First-principles data

With ωB97M-V/C-PCM//B3LYP-D4, we obtain for the aqueous cleavage of the Si-Br bond of Si(SiH3)3-Br (a cluster model of silicon after a halogen's etch) by water (helped by H3PO4) (3 further explicit waters, etchant at 1 mol/L, associative path) (remark: this method missed its lab check; no saddle was found, so a constrained structure stands in for it) a Gibbs energy of the first transition state relative to the separated reactants (Si-O forms, 25 °C) of 34.7 kJ/mol.

With LC-ωPBE-D3(BJ)/SMD//B3LYP-D4, we obtain for the Si–O bond-breaking reaction of the SiO$_{2}$ model cluster Si(OSiH$_{3}$)$_{3}$-OH with HO$_{2}$⁻ (O–O bond retained) in water (3 further explicit waters, etchant at 1 mol/L, associative path) (remark: this method missed its lab check) a Gibbs energy of the first transition state relative to the separated reactants (Si-O forms, 25 °C) of 34.4 kJ/mol, a Gibbs energy of the first intermediate relative to the separated reactants (adduct, 25 °C) of 8.2 kJ/mol, a Gibbs energy of the second transition state relative to the separated reactants (H transfer, 25 °C) of 43.7 kJ/mol, a Gibbs energy of the second intermediate relative to the separated reactants (adduct, 25 °C) of 40.9 kJ/mol and a Gibbs energy of the third transition state relative to the separated reactants (Si-O breaks, 25 °C) of 55.5 kJ/mol.

Calculations on aqueous-phase In–O bond scission by HF + H$_{3}$O⁺ in the In$_{2}$O$_{3}$ model cluster InCl$_{2}$(H$_{2}$O)-OIn(OH)$_{2}$(H$_{2}$O) (3 further explicit waters, etchant at 1 mol/L, its parts already together, a path on which the metal first binds the new group) with r²SCAN-D4/SMD//B3LYP-D4 (remark: this method missed its lab check; includes the metal's uptake of water; the metal may hold too few waters; forms with a further bridge, which can be much lower, were left out) yield a Gibbs energy of the first transition state relative to the separated reactants (In-F forms, 25 °C) of -100.9 kJ/mol, a Gibbs energy of the intermediate relative to the separated reactants (with the bond whole and a new group other than water on the metal, 25 °C) of -129.6 kJ/mol, a Gibbs energy of the second transition state relative to the separated reactants (In-O breaks, 25 °C) of -89.2 kJ/mol and a Gibbs energy of the product complex relative to the separated reactants (25 °C) of -106.6 kJ/mol.

Calculations on the solution-phase oxidation by HO$_{2}$⁻ of the Ge–Si linkage in GeH(SiH$_{3}$)F–SiH$_{3}$ (a cluster mimicking SiGe, with water as solvent) (3 further explicit waters, etchant at 1 mol/L, multistep oxidation) with ωB97M-V/C-PCM//B3LYP-D4 (remark: this method missed its lab check; no saddle was found, so a constrained structure stands in for it) yield a Gibbs energy of the first transition state relative to the separated reactants (25 °C) of 18.2 kJ/mol.

With LC-ωPBE-D3(BJ)/SMD//B3LYP-D4, we obtain for the aqueous cleavage of the Si-H bond of Si(OH)3-H by water (helped by H3PO4) (3 further explicit waters, etchant at 1 mol/L, associative path) (remark: this method missed its lab check; in ωB97M-V/SMD it lies below a neighboring minimum, so is no barrier from that side) a Gibbs energy of the first transition state relative to the separated reactants (Si-O forms, 25 °C) of 60.5 kJ/mol.

With PBE0-D3(BJ)/SMD//B3LYP-D4, we obtain for Si-Ge bond breaking by HF(aq) in SiGe modeled as a SiH$_{2}$(GeH$_{3}$)-GeH$_{3}$ cluster (1 further explicit water, etchant at 1 mol/L, associative path) (remark: this method missed its lab check; no saddle was found, so a constrained structure stands in for it; in ωB97M-V/SMD it lies below a neighboring minimum, so is no barrier from that side) a Gibbs energy of the first transition state relative to the separated reactants (Si-F forms and H transfer, 25 °C) of 129.5 kJ/mol.

With r²SCAN-D4/SMD//B3LYP-D4, we obtain for the aqueous-phase oxidation of Ge(SiH$_{3}$)(OH)$_{2}$-SiH$_{3}$ (a model cluster for SiGe) with H$_{2}$O$_{2}$ at the Ge-Si bond (6 further explicit waters, etchant at 1 mol/L, multistep oxidation) (remark: this method missed its lab check; in ωB97M-V/SMD it lies below a neighboring minimum, so is no barrier from that side) a Gibbs energy of the first transition state relative to the separated reactants (Si-O forms and 2 H transfers, 25 °C) of 57.3 kJ/mol and a Gibbs energy of the second transition state relative to the separated reactants (H transfer, 25 °C) of 61.2 kJ/mol.

With PBE0-D3(BJ)/SMD//B3LYP-D4, we obtain for the aqueous oxidation of the Si-H bond of SiH2(NH2)-H (a cluster model of hydrogen-rich nitride or polysilazane) by peracetic acid (3 further explicit waters, etchant at 1 mol/L, multistep oxidation) (remark: this method missed its lab check; no saddle was found, so a constrained structure stands in for it) a Gibbs energy of the first transition state relative to the separated reactants (Si-O forms, 25 °C) of 32.6 kJ/mol.

Calculations on the Ge-N bond-breaking reaction in wet etching of an oxidized germanium nitride surface (modeled as the cluster GeF$_{3}$-NHGe(OH)$_{3}$) by aqueous H$_{3}$PO$_{4}$ (3 further explicit waters, etchant at 1 mol/L, associative path) with ωB97M-V/C-PCM//B3LYP-D4 (remark: this method missed its lab check; no saddle was found, so a constrained structure stands in for it) yield a Gibbs energy of the first transition state relative to the separated reactants (Ge-O forms and H transfer, 25 °C) of 34.9 kJ/mol.

With PBE0-D3(BJ)/SMD//B3LYP-D4, we obtain for aqueous H$_{2}$O$_{2}$/F⁻ oxidation of the Si-H bond, with Si(SiH$_{3}$)$_{2}$F-H as a cluster model of silicon (3 further explicit waters, etchant at 1 mol/L, its parts already together, multistep oxidation) (remark: this method missed its lab check; no saddle was found, so a constrained structure stands in for it) a Gibbs energy of the first transition state relative to the separated reactants (Si-O forms and H transfer, 25 °C) of 34.1 kJ/mol.

Calculations on H$_{2}$O$_{2}$-mediated Ge–O bond scission in the GeO model cluster Ge(OH)-OGeOH in water without cleavage of the etchant's O–O bond (3 further explicit waters, etchant at 1 mol/L, associative path) with PBE0-D3(BJ)/SMD//B3LYP-D4 (remark: this method missed its lab check; no saddle was found, so a constrained structure stands in for it) yield a Gibbs energy of the first transition state relative to the separated reactants (Ge-O forms, 25 °C) of 28.4 kJ/mol and a Gibbs energy of the third transition state relative to the separated reactants (Ge-O forms and Ge-O breaks, 25 °C) of 29.4 kJ/mol.

Calculations on the oxidation of the Si–Si bond in the silicon cluster model SiH$_{2}$(SiH$_{3}$)-SiH$_{3}$ by HO$_{2}$⁻ in aqueous solution (no further explicit waters, etchant at 1 mol/L, multistep oxidation) with r²SCAN-D4/SMD//B3LYP-D4 (remark: this method missed its lab check; no saddle was found, so a constrained structure stands in for it; with so few waters the separated reactants lie too high, so the etchant seems too reactive) yield a Gibbs energy of the first transition state relative to the separated reactants (Si-O forms, 25 °C) of 25.7 kJ/mol.

Calculations on the aqueous cleavage of the Si-N bond of SiF3-NHSiH3 (a cluster model of silicon nitride) by H3PO4 (no further explicit waters, etchant at 1 mol/L, associative path) with DLPNO-CCSD(T)/CBS//B3LYP-D4 plus ωB97M-V/SMD solvation (remark: this method missed its lab check; no saddle was found, so a constrained structure stands in for it) yield a Gibbs energy of the first transition state relative to the separated reactants (Si-O forms, 25 °C) of 31.5 kJ/mol.

With PBE0-D3(BJ)/SMD//B3LYP-D4, we obtain for aqueous H$_{3}$PO$_{4}$ etching of the Si–O bond of Si(OH)$_{3}$-OCH$_{3}$ (cluster model of deposited SiO$_{2}$) (3 further explicit waters, etchant at 1 mol/L, associative path) (remark: this method missed its lab check; in ωB97M-V/SMD it lies below a neighboring minimum, so is no barrier from that side) a Gibbs energy of the first transition state relative to the separated reactants (Si-O forms, 25 °C) of 49.1 kJ/mol and a Gibbs energy of the third transition state relative to the separated reactants (Si-O breaks, 25 °C) of 46.9 kJ/mol.

With PBE0-D3(BJ)/SMD//B3LYP-D4, we obtain for the scission of the Si-N bond of SiF$_{3}$-N(SiH$_{3}$)$_{2}$ (a Si3N4 model cluster) by OH⁻ in aqueous solution (4 further explicit waters, etchant at 1 mol/L, associative path) (remark: this method missed its lab check; no saddle was found, so a constrained structure stands in for it; in ωB97M-V/SMD it lies below a neighboring minimum, so is no barrier from that side) a Gibbs energy of the first transition state relative to the separated reactants (Si-O forms, 25 °C) of 34.1 kJ/mol.

Calculations on Si-O bond breaking by H$_{2}$SO$_{4}$(aq) in SiO$_{2}$ modeled as a SiF$_{3}$-OSiH$_{3}$ cluster (3 further explicit waters, etchant at 1 mol/L, its parts already together, associative path) with ωB97M-V/C-PCM//B3LYP-D4 (remark: this method missed its lab check) yield a Gibbs energy of the first transition state relative to the separated reactants (Si-O forms, 25 °C) of 39.7 kJ/mol and a Gibbs energy of the first intermediate relative to the separated reactants (adduct, 25 °C) of 35.8 kJ/mol.

With PBE0-D3(BJ)/SMD//B3LYP-D4, we obtain for the HF-induced Si-Si cleavage of the SiGe model cluster SiF$_{3}$-Si(SiH$_{3}$)(GeH$_{3}$)$_{2}$ in water (3 further explicit waters, etchant at 1 mol/L, associative path) (remark: this method missed its lab check; in ωB97M-V/SMD it lies below a neighboring minimum, so is no barrier from that side) a Gibbs energy of the first transition state relative to the separated reactants (Si-F forms and H transfer, 25 °C) of 31.5 kJ/mol.

Calculations on the oxidation of the Si–Si bond in the silicon cluster model SiH(SiH$_{3}$)F-SiH$_{3}$ by ClO⁻ in aqueous solution (3 further explicit waters, etchant at 1 mol/L, multistep oxidation) with ωB97M-V/SMD//B3LYP-D4 (remark: this method missed its lab check; no saddle was found, so a constrained structure stands in for it) yield a Gibbs energy of the first transition state relative to the separated reactants (Si-O forms, 25 °C) of 34.5 kJ/mol.

Calculations on H$_{3}$PO$_{4}$ attack on Si(OH)$_{3}$-OH in water with cleavage of the Si-O bond (1 further explicit water, etchant at 1 mol/L, associative path) with PBE0-D3(BJ)/SMD//B3LYP-D4 (remark: this method missed its lab check; in ωB97M-V/SMD it lies below a neighboring minimum, so is no barrier from that side) yield a Gibbs energy of the first transition state relative to the separated reactants (Si-O forms and H transfer, 25 °C) of 43.7 kJ/mol.

With LC-ωPBE-D3(BJ)/SMD//B3LYP-D4, we obtain for the Ge(GeH$_{3}$)(SiH$_{3}$)(OH)-SiH$_{3}$ + CH3C(O)OOH reaction in water (Ge-Si bond oxidation, cluster model of SiGe) (3 further explicit waters, etchant at 1 mol/L, multistep oxidation) (remark: this method missed its lab check; the vibrations don't confirm a saddle) a Gibbs energy of the first transition state relative to the separated reactants (Si-O forms, 25 °C) of 75.9 kJ/mol.

With ωB97M-V/C-PCM//B3LYP-D4, we obtain for the water-only wet etch step on an oxidized Ge nitride surface (cluster GeF$_{3}$-NH$_{2}$, Ge-N bond hydrolyzed) (3 further explicit waters, in pure water, associative path) (remark: this method missed its lab check; no saddle was found, so a constrained structure stands in for it) a Gibbs energy of the first transition state relative to the separated reactants (Ge-O forms, 25 °C) of 28.4 kJ/mol.

Calculations on the Ti-N bond-breaking reaction in wet etching of an oxidized titanium nitride surface (modeled as the cluster Ti(OH)$_{3}$-NH$_{2}$) by aqueous HCl (3 further explicit waters, etchant at 1 mol/L, its parts already together, a path on which the metal first binds the new group) with r²SCAN-D4/SMD//B3LYP-D4 (remark: this method missed its lab check; includes the metal's uptake of water; the metal may hold too few waters) yield a Gibbs energy of the first transition state relative to the separated reactants (Ti-Cl forms, 25 °C) of -33.2 kJ/mol, a Gibbs energy of the intermediate relative to the separated reactants (with the bond whole and a new group other than water on the metal, 25 °C) of -39.4 kJ/mol and a Gibbs energy of the second transition state relative to the separated reactants (Ti-N breaks, 25 °C) of -7.9 kJ/mol.

With PBE0-D3(BJ)/SMD//B3LYP-D4, we obtain for the scission of the Si-N bond of Si(NH$_{2}$)$_{3}$-N(SiH$_{3}$)$_{2}$ (a Si3N4 model cluster) by NH$_{2}$O⁻ in aqueous solution (3 further explicit waters, etchant at 1 mol/L, associative path) (remark: this method missed its lab check; no saddle was found, so a constrained structure stands in for it) a Gibbs energy of the first transition state relative to the separated reactants (Si-O forms, 25 °C) of 47.2 kJ/mol.

Calculations on the aqueous cleavage of the P-O bond of PH(O)(OCH2CH3)-OCH2CH3 by acid hydrolysis with H3O⁺ (3 further explicit waters, etchant at 1 mol/L, associative path) with r²SCAN-D4/SMD//B3LYP-D4 (remark: this method missed its lab check; probably too high, as the hydronium must stay beside the bond) yield a Gibbs energy of the first transition state relative to the separated reactants (P-O forms and 2 H transfers, 25 °C) of 117.0 kJ/mol and a Gibbs energy of the product complex relative to the separated reactants (25 °C) of 13.4 kJ/mol.

With DLPNO-CCSD(T)/CBS//B3LYP-D4 plus ωB97M-V/SMD solvation, we obtain for the aqueous cleavage of the Si-H bond of SiF3-H by F⁻ with NH4⁺ (3 further explicit waters, etchant at 1 mol/L, its parts already together, associative path) (remark: this method missed its lab check; no saddle was found, so a constrained structure stands in for it; in ωB97M-V/SMD it lies below a neighboring minimum, so is no barrier from that side) a Gibbs energy of the first transition state relative to the separated reactants (Si-F forms, 25 °C) of 29.0 kJ/mol.

With PBE0-D3(BJ)/SMD//B3LYP-D4, we obtain for the aqueous oxidation of the Si-Si bond of SiF3-SiH2CH3 (a cluster model of carbon-doped silicon) by HO2⁻ (3 further explicit waters, etchant at 1 mol/L, multistep oxidation) (remark: this method missed its lab check; no saddle was found, so a constrained structure stands in for it) a Gibbs energy of the first transition state relative to the separated reactants (Si-O forms, 25 °C) of 24.7 kJ/mol.

Calculations on wet-chemical Si-H bond oxidation by aqueous H$_{2}$SO$_{5}$ in a Si(SiH$_{3}$)F$_{2}$-H cluster representing silicon (3 further explicit waters, etchant at 1 mol/L, its parts already together, multistep oxidation) with LC-ωPBE-D3(BJ)/SMD//B3LYP-D4 (remark: this method missed its lab check; in ωB97M-V/SMD it lies below a neighboring minimum, so is no barrier from that side) yield a Gibbs energy of the first transition state relative to the separated reactants (Si-O forms and H transfer, 25 °C) of 49.8 kJ/mol.

With ωB97M-V/C-PCM//B3LYP-D4, we obtain for the aqueous oxidation of the In-P bond of In(OH)2(H2O)-PH2 (a cluster model of InP) by H2O2 with H3O⁺ (3 further explicit waters, etchant at 1 mol/L, its parts already together, multistep oxidation) (remark: this method missed its lab check; probably too high, as this functional overestimates saddles with a long O-O bond; includes the metal's uptake of water; the metal may hold too few waters) a Gibbs energy of the first transition state relative to the separated reactants (P-O forms, O-O breaks and 2 H transfers, 25 °C) of 21.7 kJ/mol.

Calculations on the splitting of the silicon model compound Si(SiH$_{3}$)F$_{2}$-SiH$_{3}$ at the Si-Si bond by the F⁻ anion in water (1 further explicit water, etchant at 1 mol/L, associative path) with r²SCAN-D4/SMD//B3LYP-D4 (remark: this method missed its lab check; no saddle was found, so a constrained structure stands in for it; in ωB97M-V/SMD it lies below a neighboring minimum, so is no barrier from that side; with so few waters the separated reactants lie too high, so the etchant seems too reactive) yield a Gibbs energy of the first transition state relative to the separated reactants (Si-F forms, 25 °C) of 24.0 kJ/mol and a Gibbs energy of the second transition state relative to the separated reactants (Si-Si breaks, 25 °C) of 2.8 kJ/mol.

With ωB97M-V/SMD//B3LYP-D4, we obtain for the aqueous cleavage of the Si-O bond of SiH2(GeH3)-OH (a cluster model of SiGe) by F⁻ (3 further explicit waters, etchant at 1 mol/L, associative path) (remark: this method missed its lab check; no saddle was found, so a constrained structure stands in for it) a Gibbs energy of the first transition state relative to the separated reactants (Si-F forms, 25 °C) of 48.4 kJ/mol and a Gibbs energy of the second transition state relative to the separated reactants (Si-O breaks and H transfer, 25 °C) of 82.8 kJ/mol.

With PBE0-D3(BJ)/SMD//B3LYP-D4, we obtain for Si-C cleavage by NH$_{2}$O⁻(aq) in SiF$_{3}$-CH$_{2}$SiH$_{3}$ (cluster model for SiC or SiCO) (3 further explicit waters, etchant at 1 mol/L, associative path) (remark: this method missed its lab check; no saddle was found, so a constrained structure stands in for it) a Gibbs energy of the first transition state relative to the separated reactants (Si-O forms and 2 H transfers, 25 °C) of 45.6 kJ/mol.

Calculations on Si-H bond cleavage in Si(SiH$_{3}$)$_{3}$-H (Si cluster model) by aqueous F⁻ (no further explicit waters, etchant at 1 mol/L, associative path) with DLPNO-CCSD(T)/CBS//B3LYP-D4 plus ωB97M-V/SMD solvation (remark: this method missed its lab check; the vibrations don't confirm a saddle; with so few waters the separated reactants lie too high, so the etchant seems too reactive) yield a Gibbs energy of the first transition state relative to the separated reactants (Si-F forms, 25 °C) of 13.6 kJ/mol.